* reaction AlH3(N(CH3)3)* → AlH3* + N(CH3)3* on Al-terminated θ-CuAl2(001) precovered with 1.1 hfac per nm², 1.83 nm² cell, hfac: hexafluoroacetylacetonate: r2SCAN+rVV10//rev-vdW-DF2 (remark: the same calculation in rev-vdW-DF2 missed its lab check on clean surfaces' barriers; the saddle has no imaginary mode on a rigid slab) activation energy (E_a) relative to the adsorbed reactant state 1.24 eV, apparent activation barrier, referenced to the gas-phase reactant -0.95 eV